Calculated properties

a-InGaO (In:Ga = 1:5), O atom (bonded to 4 Ga; 3.89 Å from the defect) at interstitial H (charge +1; as a hydroxyl; nearest metals Ga at 2.4 Å, Ga at 2.5 Å, Ga at 2.9 Å, In at 3.0 Å and Ga at 3.1 Å) by HSE06 on r²SCAN geometries (remark: such values missed their lab check; a learned potential made the glass; includes a lasting rearrangement of the glass) => C_Q(¹⁷O) -2.36 MHz
1.56 at.% O-substituted Ge (Fd-3m, impurity density 6.8×10²⁰ cm⁻³), periodic array of neutral dopants, at the undoped r2SCAN lattice, site symmetry mm2, no spin-orbit coupling, conduction band edge taken at L by HSE06 on r²SCAN geometries (remark: not checked against measurements; another form is close in energy, and other methods may prefer it; other states lie between the host-like edges; the band edge that is followed isn't the host's outermost in this method) => computed shift in bandgap energy from the undoped to the doped crystal (host-like band edges) 0.188 eV
clean Ta(110), ordered monolayer of the amine C12H27N (R-NH2 → RNH2*, R = dodecyl), Γ = 4.35 molecules nm⁻², 1/cell by rev-vdW-DF2 (remark: this kind of calculation missed its lab check; such changes were mostly too negative) => Φ_coated − Φ_uncoated -2.82 eV
a-SiO2 with a surface fluorine concentration of 4.1 at./nm², etch step (*O)SiF3 + *Si-F → *O-*Si + SiF4(g), where the two that stay were already bonded before the step (SiF4 leaving, with a neighbour's F; once the site has reacted with 1 HF), reacting Si initially has nearest neighbors F at 1.56, 1.57 and 1.57 Å and O at 1.61 Å and loses its bond to the one at 1.61 Å, 1.45 nm² cell by r²SCAN+rVV10 (remark: this method missed its lab check on barriers; one patch of a glass that a learned potential made; one site of one small amorphous model; the products lie above the transition state; the saddle covers only part of the step; the saddle may be that of another motion; the surface is metastable, as it has a lower form) => kinetic barrier 2.87 eV, overall energy barrier (largest increase from any state to a subsequent one, including desorption) 3.36 eV
diamond cubic Si [Fd-3m], Se on Si's site next to interstitial Ni, charge +1, spin 1/2, about Cs symmetry, nucleus: Si with 4 Si at 2.35 to 2.36 Å, 7.89 Å from the atom with the most spin, mean of 2 alike by r²SCAN on HSE06 geometries (remark: probably depends on the cell's size) => Voronoi spin population of the atom 0.011 electrons
near-interface N vacancy in Al2SiO5/GaN(0001), 6.2 Å into the GaN from interface 2 (N-face (000-1) GaN against Al2SiO5), site bonded to 4 Ga by HSE06 (remark: one site in one model) => net spin magnetic moment in charge state -1 0.00 Bohr magnetons, shortest distance between Ga atoms on opposite sides of the vacancy, charge state -1 2.61 Å
reaction Ru(cymene)(chd)* → Ru(chd)* + cymene* on Ru(10-15) precovered with 5.9 CO per nm², 1.69 nm² cell, chd: 1,3-cyclohexadiene, cymene: p-cymene by rev-vdW-DF2 (remark: this method missed its lab check on clean surfaces' barriers; the barrier may be too high, as the path starts above the reactants' lowest state; the clean surface was searched harder than the layer; only an estimate, as no saddle converged) => ΔE_TS relative to the clean surface (gas-phase reference for both) 2.21 eV
CH4 on Al/Ru-terminated RuAl(110) by rev-vdW-DF2 => length of the longest C-H bond within the adsorbed species 1.12 Å